Computed values

r2SCAN+rVV10 gives Be7H4Te5 (P1) a mass density of 4.31 g/cm³ and a cohesive energy of 3.38 eV atom⁻¹.
band alignment in G0W0 (on r2SCAN's bands) gives the (001) surface of BiGaF8 (C2/m) an E_vac − E_VBM at the G0W0 level of 13.21 eV and an E_vac − E_CBM (G0W0, most stable face) of 6.31 eV.
r2SCAN+U+rVV10 gives monoclinic aluminum vanadium fluoride (AlV₂F₁₂) (#4) (remark: the magnetic order is undecided) a net magnetic moment μ of 0.1 μB per atom.
r2SCANh predicts that triclinic Ca₁₆La₇BeSb₈O₄₈ (#1) has a mass density of 5.08 g/cm³.
r2SCAN+rVV10 gives orthorhombic Rb₂Nb₄₀Sb₁₁Te₄I₂ (#44) a mass density of 7.84 g/cm³, an E_compound − E_competing phases of 39 meV/atom, a cohesive energy of 5.80 eV atom⁻¹ and an electronic DOS g(E_F) of 0.40 per eV per atom.
DFT-r2SCAN gives rhombohedral ordered Zr₀.₈Ti₀.₂C (#166) a weighted surface energy γ̄ (Wulff shape) of 1.67 J/m^2, an area fraction of the dominant facet family in the Wulff shape of 100 %, an equilibrium morphology flatness of 1, an elongation of the equilibrium morphology of 1, a degree of sphericity of the equilibrium crystal habit of 0.81 and an E_f of a 5 nm nanoparticle of -0.765 eV atom⁻¹.
DFT-r2SCAN predicts that the (001) face of monoclinic intermetallic Fe₃Ga₄ (#12) has a γ_surf of 1.5 J/m^2.
DFT-r2SCAN predicts that monoclinic strontium zinc hafnium oxide (Sr₂₆Zn₁₂HfO₄₀) (#8) has an atomic volume of 15 A^3/atom.
r2SCAN+rVV10 gives tetragonal intermetallic VGaAl₂ (#139) a bulk elastic modulus of 135 GPa.
r2SCAN+rVV10 predicts that Ba2Ag2ThTe5 (C2/m) has a net magnetic moment μ of 0.0 μB per atom.
r2SCAN+rVV10 gives monoclinic lead magnesium iodide (PbMgI₄) (#10) a shear modulus of elasticity of 9 GPa and a Young's modulus (Y) of 22 GPa.
r2SCAN+rVV10 predicts that monoclinic LiHg₃₀CmSe₈S₂₄ (#8) has a formation energy from the elements of -0.3 eV atom⁻¹.
DFT-HSE06 predicts that monoclinic ordered Mg₀.₇₅Zn₁.₂₅PtO₄ (#3) has a calculated E_g (direct) of 3.58 eV, a calculated band gap including spin-orbit coupling of 3.54 eV, a mass density of 7.75 g/cm³ and an E_compound − E_competing phases of -6 meV/atom.
DFT-r2SCAN gives rhombohedral potassium lead bismuth selenide (KPb₂BiSe₄) (#166) an atomic volume of 30 A^3/atom.
r2SCAN+rVV10 gives the (001) face of tetragonal aluminum zirconium telluride (AlZr₂Te₂) (#139) a workfunction of 3.9 eV.
optB86b-vdW gives tetragonal KSrI₂F (#129) a mass density of 4.18 g/cm³.